Calculated properties

crystal	symmetry	method	result
KFe2Br8	C2/m, no. 12	r2SCAN+U+rVV10 shifted to the HSE06 gap	direct absorption at 589 nm 5.5 per μm
C32H16GeI2N8	P-1	r2SCAN+rVV10 shifted to the HSE06 gap	direct absorption at 589 nm 2.9 per μm; efficiency of an ideal solar cell 0.5 μm thick by direct absorption 27.6 %
LiMn2(PO4)2	P2_1, no. 4	r2SCAN+U shifted to the HSE06 gap	direct absorption at 589 nm 3.5 per μm; efficiency of an ideal solar cell 0.5 μm thick by direct absorption 22.0 %
CsPtAtO6	P312, no. 149	r2SCAN shifted to the HSE06 gap+SOC	direct absorption at 589 nm 7.2 per μm
YAg2F6	C2/m, no. 12	r2SCAN shifted to the HSE06 gap	direct absorption at 589 nm 2.7 per μm
Ac2NpN2Te2	C2/m, no. 12	r2SCAN+rVV10 shifted to the HSE06 gap	direct absorption at 589 nm 6.9 per μm
Li2PaIrO6	R-3, no. 148	r2SCAN shifted to the HSE06 gap	direct absorption at 589 nm 8.5 per μm
FeICl5	C2/c, no. 15	r2SCAN+U+rVV10 shifted to the HSE06 gap	direct absorption at 589 nm 21 per μm
CsAuF3	C2/m, no. 12	r2SCAN shifted to the HSE06 gap	direct absorption at 589 nm 3.1 per μm
TaTe2Cl6	P-1	r2SCAN+rVV10 shifted to the HSE06 gap	direct absorption at 589 nm 16 per μm
RbCoRhSe3	P2_1/m, no. 11	r2SCAN shifted to the HSE06 gap	direct absorption at 589 nm 17 per μm
SrAg2F11	I4/mcm, no. 140	r2SCAN shifted to the HSE06 gap	direct absorption at 589 nm 43 per μm
K2PbZrTe4	P2/m, no. 10	r2SCAN+rVV10 shifted to the HSE06 gap	direct absorption at 589 nm 45 per μm
Li2MnBr5	Cm	r2SCAN+U+rVV10 shifted to the HSE06 gap	direct absorption at 589 nm 17 per μm
Ta3I7	Cmce	r2SCAN+rVV10 shifted to the HSE06 gap	direct absorption at 589 nm 18 per μm
SrAuTeO6	C2, no. 5	r2SCAN shifted to the HSE06 gap	direct absorption at 589 nm 15 per μm